DFT results

When aqueous-phase Si–O bond scission in the SiO₂ cluster model Si(OSiH₃)(OH)₂-OH by HF in the presence of HCl (3 further explicit waters, etchant at 1 mol/L, its parts already together, associative path) is calculated with LC-ωPBE-D3(BJ)/SMD//B3LYP-D4 (remark: this method missed its lab check), the overall free-energy barrier ΔG‡ (25 °C, largest climb from the reactants or any earlier minimum) is 60.3 kJ mol⁻¹ and the log10 k (Eyring, per bond, k in s⁻¹, 25 °C, 1 M preassociated etchant) is 2.2. We ran ωB97M-V/C-PCM//B3LYP-D4 on aqueous-phase scission of the tungsten–oxygen bond in WO₂(OH)-OWO₂OH (a molecular model for WO₃) by H₃PO₄ (1 further explicit water, etchant at 1 mol/L, a path on which the metal first binds the new group) (remark: this method missed its lab check; the metal has fewer neighbors than in many solids, so may react far more easily than its film; the metal may hold too few waters; ωB97M-V's barriers on metals are below measured ones; forms with a further bridge, which can be much lower, were left out) and found that its overall free-energy barrier ΔG‡ (25 °C, largest climb from the reactants or any earlier minimum) is 51.3 kJ mol⁻¹ and its log10 of the Eyring rate constant per bond (s⁻¹) at 25 °C and 1 M etchant is 3.8. We ran r2SCAN-D4/SMD//B3LYP-D4 on silicon–oxygen bond rupture in a cluster model of P2O5–SiO2 glass, Si(OH)₃-OPO(OH)₂, on reaction with the H₂F₃⁻ anion in aqueous media (3 further explicit waters, etchant at 1 mol/L, an alternative to the lowest path found, associative path) (remark: this method missed its lab check) and found that its overall free-energy barrier ΔG‡ (25 °C, largest climb from the reactants or any earlier minimum) is 42.6 kJ mol⁻¹. We ran r2SCAN-D4/SMD//B3LYP-D4 on the aqueous cleavage of the Si-N bond of SiF3-N(CH3)SiH3 (a cluster model of SiCN) by water (helped by H3PO4) (3 further explicit waters, etchant at 1 mol/L, an alternative to the lowest path found, associative path) (remark: this method missed its lab check; rough, as a constrained structure stands in for a saddle; ωB97M-V's Si-N barriers are far below those from measured etch rates) and found that its overall free-energy barrier ΔG‡ (25 °C, largest climb from the reactants or any earlier minimum) is 48.5 kJ mol⁻¹.